Simulation summary

Calculations on Ge3 Sc2 Se3 Te3 (C2/m) with r2SCAN yield a computed smallest direct gap of 0.661 eV.
With revPBE, we obtain for the sodium lanthanum zirconium oxide NaLaZr2O6 (Fm-3m) a computed smallest direct gap of 2.419 eV.